Computed values

Q: What does r2SCAN give for LuNiB<sub>4</sub> (Pbam)?
A: The principal EFG component V<sub>zz</sub> at the Lu site is 2.22 ×10²¹ V/m², the EFG asymmetry parameter η at the Lu site is 0.77, the magnitude of e²qQ/h at the Lu site is 187 MHz, the max. NQR freq. (Lu) is 37.6 MHz, the principal EFG component V<sub>zz</sub> at the Ni site is 3.14 ×10²¹ V/m² and the EFG asymmetry parameter η at the Ni site is 0.26.

Q: What does r2SCAN+U give for Sr<sub>4</sub>Mn<sub>3</sub>Ge<sub>3</sub>O<sub>15</sub> (P6<sub>3</sub>/m)?
A: The mean Sr Bader volume is 17.1 Å3, the mean Mn Bader volume is 7.5 Å3, the mean Ge Bader volume is 7.8 Å3 and the mean O Bader volume is 14.6 Å3.

Task: estimate the r2SCAN+rVV10 result for Li<sub>2</sub>B<sub>2</sub>O<sub>4</sub>(OH)<sub>4</sub> (P2<sub>1</sub>/c).
Answer: elastic modulus c<sub>11</sub> 133 GPa, elastic modulus c<sub>12</sub> 11.1 GPa, elastic modulus c<sub>13</sub> 9.0 GPa, elastic modulus c<sub>22</sub> 90.6 GPa, elastic modulus c<sub>23</sub> 28.4 GPa and elastic modulus c<sub>33</sub> 91.4 GPa

Task: estimate the r2SCAN result for Co<sub>6</sub>Al<sub>19</sub> (C2/m).
Answer: elastic modulus c<sub>11</sub> 246 GPa, elastic modulus c<sub>12</sub> 90.9 GPa, elastic modulus c<sub>13</sub> 70.0 GPa, elastic modulus c<sub>22</sub> 213 GPa, elastic modulus c<sub>23</sub> 60.5 GPa and elastic modulus c<sub>33</sub> 265 GPa